Relaxed structures from a DFT study of the reaction (CH3)2NNH2* → CH3N(CH2)NH2* + H* on Ru(0001) precovered with 9.8 NH per nm²

They can include metastable forms and reference structures, such as a clean host or a free molecule. Learned potentials proposed many of the starting structures, and made any amorphous part.

A slab (H10N10Ru64), relaxed in rev-vdW-DF2 with the first 32 atoms held:
84
Lattice="10.8425 0 0 -5.4212 9.3898 0 0 0 25" pbc="T T F"
Ru 0 1.565 6
Ru 2.711 1.565 6
Ru 5.421 1.565 6
Ru 8.132 1.565 6
Ru -1.355 3.912 6
Ru 1.355 3.912 6
Ru 4.066 3.912 6
Ru 6.777 3.912 6
Ru -2.711 6.26 6
Ru 0 6.26 6
Ru 2.711 6.26 6
Ru 5.421 6.26 6
Ru -4.066 8.607 6
Ru -1.355 8.607 6
Ru 1.355 8.607 6
Ru 4.066 8.607 6
Ru 1.355 0.783 8.138
Ru 4.066 0.783 8.138
Ru 6.777 0.783 8.138
Ru 9.487 0.783 8.138
Ru 0 3.13 8.138
Ru 2.711 3.13 8.138
Ru 5.421 3.13 8.138
Ru 8.132 3.13 8.138
Ru -1.355 5.477 8.138
Ru 1.355 5.477 8.138
Ru 4.066 5.477 8.138
Ru 6.777 5.477 8.138
Ru -2.711 7.825 8.138
Ru 0 7.825 8.138
Ru 2.711 7.825 8.138
Ru 5.421 7.825 8.138
Ru -0.004 1.599 10.226
Ru 5.422 1.562 10.247
Ru 4.051 3.905 10.233
Ru -2.701 6.233 10.25
Ru 2.701 6.235 10.249
Ru 2.71 1.578 10.278
Ru 8.129 1.56 10.262
Ru -1.325 3.923 10.252
Ru 1.34 3.912 10.296
Ru 6.763 3.908 10.26
Ru -0.003 6.238 10.252
Ru 5.412 6.247 10.256
Ru -4.071 8.613 10.251
Ru -1.35 8.621 10.264
Ru 1.352 8.613 10.268
Ru 4.056 8.616 10.264
Ru 6.778 5.559 12.313
Ru 5.438 7.748 12.3
Ru 1.401 0.726 12.427
Ru 9.464 0.716 12.436
Ru 5.462 3.112 12.431
Ru 8.053 3.137 12.424
Ru -1.405 5.514 12.444
Ru 4.13 5.498 12.447
Ru -2.799 7.829 12.357
Ru -0.03 7.868 12.445
Ru 2.758 7.881 12.439
Ru 4.007 0.694 12.535
Ru -0.009 3.094 12.544
Ru 2.744 3.115 12.465
Ru 1.357 5.504 12.564
Ru 6.781 0.79 12.662
N 0.003 1.417 13.661
N -1.482 3.936 13.663
N 1.399 3.856 13.717
N 4.158 3.905 13.664
N -0.089 6.35 13.691
N 2.82 6.352 13.682
N 6.768 2.474 13.789
N -2.806 9.277 13.767
N -0.059 9.33 13.793
N 2.811 9.337 13.794
H 0.017 1.384 14.689
H 1.407 3.849 14.747
H -1.51 3.936 14.691
H 4.162 3.919 14.692
H -0.101 6.366 14.72
H 2.841 6.367 14.71
H 6.761 2.552 14.814
H -2.827 9.294 14.792
H -0.105 9.279 14.819
H 2.873 9.298 14.819
